Calculated properties

r2SCAN+rVV10 gives Au2 F8 Sb1 [C2/m] an elastic modulus c46 of 0.8 GPa.
DFT-r2SCAN gives Ba2 F8 Hf1 [Cm] an elastic modulus c46 of -4.0 GPa.
DFT-r2SCAN gives tricopper silicide [Imm2] an elastic modulus c11 of 220 GPa, an elastic modulus c12 of 115 GPa, an elastic modulus c13 of 135 GPa, an elastic modulus c22 of 295 GPa, an elastic modulus c23 of 113 GPa and an elastic modulus c33 of 227 GPa.
r2SCAN+rVV10 gives C2H12Cl2N8O10Sr [P-1] an elastic modulus c45 of -2.1 GPa, an elastic modulus c46 of -0.9 GPa and an elastic modulus c56 of 1.0 GPa.
r2SCAN+rVV10 predicts that As2 Cd1 Ge1 Rb1 [P-1] has an elastic modulus c11 of 35.9 GPa, an elastic modulus c12 of 16.2 GPa, an elastic modulus c13 of 17.3 GPa, an elastic modulus c22 of 56.8 GPa, an elastic modulus c23 of 17.3 GPa and an elastic modulus c33 of 81.7 GPa.
DFT-r2SCAN gives Ca4RhZn [C2/c] an elastic modulus c11 of 60.6 GPa, an elastic modulus c12 of 10.1 GPa, an elastic modulus c13 of 14.3 GPa, an elastic modulus c22 of 56.1 GPa, an elastic modulus c23 of 17.3 GPa and an elastic modulus c33 of 60.3 GPa.
DFT-r2SCAN gives Mo6 Ta2 W1 [C2/m] an elastic modulus c11 of 391 GPa, an elastic modulus c12 of 189 GPa, an elastic modulus c13 of 204 GPa, an elastic modulus c22 of 413 GPa, an elastic modulus c23 of 192 GPa and an elastic modulus c33 of 396 GPa.
r2SCAN+U gives Ba1 F5 Mo1 [C2/c] an elastic modulus c46 of -7.4 GPa.
DFT-r2SCAN predicts that Ga3 Mg1 Zn2 [Cmmm] has an elastic modulus c44 of 8.8 GPa, an elastic modulus c55 of 9.3 GPa and an elastic modulus c66 of 15.8 GPa.
r2SCAN+rVV10 gives indium(I) selenide [Cmcm] an elastic modulus c11 of 76.3 GPa, an elastic modulus c12 of 50.6 GPa, an elastic modulus c13 of 6.6 GPa, an elastic modulus c22 of 81.3 GPa, an elastic modulus c23 of 9.2 GPa and an elastic modulus c33 of 91.1 GPa.
r2SCAN+U gives Bi1 Cr2 Ir1 O8 [Cmmm] an elastic modulus c11 of 475 GPa, an elastic modulus c12 of 24.0 GPa, an elastic modulus c13 of 126 GPa, an elastic modulus c22 of 398 GPa, an elastic modulus c23 of 154 GPa and an elastic modulus c33 of 436 GPa.
DFT-r2SCAN gives Al1 Ga1 Sc3 [Cmcm] an elastic modulus c11 of 152 GPa, an elastic modulus c12 of 68.2 GPa, an elastic modulus c13 of 6.8 GPa, an elastic modulus c22 of 86.4 GPa, an elastic modulus c23 of 68.6 GPa and an elastic modulus c33 of 152 GPa.